Task: estimate the r2SCAN+U result for CuVF4 [Immm, orthorhombic].
Answer: calculated electronic band gap 0.00 eV

Q: What does r2SCAN+rVV10 give for AgBiS [Pnma, orthorhombic] (remark: without spin-orbit coupling)?
A: The calculated electronic band gap is 0.14 eV.

Q: What does HSE06+D3 give for Au2O3Se3S [P1, triclinic]?
A: The calculated electronic band gap is 0.53 eV.

Q: What does DFT-r2SCAN give for Rh4O3 [R32, rhombohedral]?
A: The calculated electronic band gap is 0.00 eV.

Q: What does DFT-r2SCAN give for BaCr2Te4 [P2_1/m, monoclinic]?
A: The calculated electronic band gap is 0.65 eV.

Q: What does DFT-r2SCAN give for YbZnCl5 [C2/m, monoclinic]?
A: The calculated electronic band gap is 0.52 eV.

Q: What does GW (G0W0 from r2SCAN) give for K3NaAg4(NO3)4F4 [P1]?
A: The calculated electronic band gap is 5.17 eV.

Task: estimate the DFT-HSE06 result for Na2CdSiO4 [Pc, monoclinic].
Answer: calculated electronic band gap 4.19 eV

Q: What does r2SCAN+rVV10 give for ZnRh2SiS6 [P2_1/c, monoclinic]?
A: The calculated electronic band gap is 0.82 eV.

Task: estimate the DFT-r2SCAN result for Zn4MoN4 [P2_1/c, monoclinic].
Answer: calculated electronic band gap 0.00 eV

Task: estimate the r2SCAN+U result for LiCrB2O5(OH) [P-1].
Answer: calculated electronic band gap 0.63 eV

Q: What does DFT-HSE06 give for Ba6MgF14 [R-3, rhombohedral]?
A: The calculated electronic band gap is 8.44 eV.